DFT results

formula  method  remark  ΔE_sub of Ar relative to the most stable Ar state there [eV]  relative energy of the substitutional Ar–vacancy pair on Rh sites, referenced to the most stable Ar state there [eV]  E(Ar interstitial or interstitialcy) − E(most stable Ar state there) [eV]
grain boundary diffusion of Ar along the Σ5 (310)[001] symmetric tilt grain boundary in fcc Rh  DFT-r2SCAN  this method missed its lab check  0.00  0.03  0.91